Simulation summary

tetragonal Ta3Mo (I4/mmm, #139), (100) surface, 11.5 Å film
functional: DFT-LDA
remark: doubtful: it includes the strain energy of another functional's geometry
surface energy: 3.0 J/m2

triclinic Hf2Zr2C3 (P-1, #2), (001) surface, 16.8 Å film
functional: HSE
remark: doubtful: it includes the strain energy of another functional's geometry
surface energy: 2.2 J/m2

indium orthovanadate-V, (001) surface, 7.4 Å film
functional: PBEsol+U
remark: doubtful: it includes the strain energy of another functional's geometry
surface energy: 1.2 J/m2

Sc2Se (Pnma), (100) surface, 3.6 Å film
functional: vdW-DF3-opt1
remark: doubtful: it includes the strain energy of another functional's geometry
surface energy: 1.2 J/m2

MgNi2Si2 (I4/mmm), (100) surface, 11.4 Å film
functional: HSE12s
remark: doubtful: it includes the strain energy of another functional's geometry
surface energy: 1.4 J/m2

tetragonal MgPt5Ag2 (I4/mmm, #139), (100) surface, 3.9 Å film
functional: PET-MAD-S 1.6 (machine-learned potential)
surface energy: 1.7 J/m2

ScPd6Sn2 (P-62m), (10-10) surface, 19.4 Å film
functional: SevenNet-0 (machine-learned potential)
surface energy: 1.0 J/m2

tetragonal TiIrAl2 (I-4m2, #119), (100) surface, 7.8 Å film
functional: vdW-DF-cx
remark: doubtful: it includes the strain energy of another functional's geometry
surface energy: 2.2 J/m2

orthorhombic TaAlB (Cmcm, #63), (100) surface, 4.9 Å film
functional: HISS
remark: doubtful: it includes the strain energy of another functional's geometry
surface energy: 3.2 J/m2

Ba2AuSe (Cmcm), (100) surface, 11.3 Å film
functional: r2SCAN+D3(BJ)+SOC
remark: doubtful: it includes the strain energy of another functional's geometry
surface energy: 0.7 J/m2

MoAs2 (C2/m), (010) surface, 9.8 Å film
functional: GAM
remark: doubtful: it includes the strain energy of another functional's geometry
surface energy: 1.1 J/m2

tetragonal CaAu2Si2 (I4/mmm, #139), (100) surface, 12.9 Å film
functional: PET-OMat-S (machine-learned potential)
surface energy: 0.8 J/m2

K2TlBr3 (Immm), (010) surface, 9.8 Å film
functional: SCAN+rVV10
remark: doubtful: it includes the strain energy of another functional's geometry
surface energy: 0.2 J/m2

VGe2 (I4/mmm), (100) surface, 9.7 Å film
functional: HSEsol
remark: doubtful: it includes the strain energy of another functional's geometry
surface energy: 2.1 J/m2

V2Pd (P4/nmm), (100) surface, 5.9 Å film
functional: r²SCAN
remark: doubtful
surface energy: 2.2 J/m2

rhombohedral RhPd4 (R-3m, #166), (10-11) surface, 9.4 Å film
functional: GGA-PBEsol
surface energy: 2.1 J/m2